First-principles data

Q: What does r2SCAN+rVV10 give for B1 AlN ((110)-plane biaxial strain: -1%)?
A: The strain energy is 3.854 meV per atom and the mean in-plane normal stress in the tension-positive convention is -7.626 GPa.

Q: What does HSE06 hybrid DFT give for Ba3NiO4 (space group R-3c, rhombohedral) (-1.2% strain applied along the [11-20] axis)?
A: The lowest ω_opt(Γ) (< 0 if imaginary) is -687.4 1/cm.

Task: estimate the HSE12s result for InGaAsBi (space group P3m1, trigonal) (keeping the InGaPBi lattice).
Answer: theoretical VBM–CBM gap 0.0 eV

As measured, CaMoO4 (I41/a) has a refractive index of 1.974 (powellite, tetragonal, at 589 nm).
Task: estimate the G0W0+BSE result for powellite (CaMoO4).
Answer: lowest direct exciton binding energy 1.383 eV, first bright exciton energy E_X 4.461 eV and n_BSE(589 nm) 2.012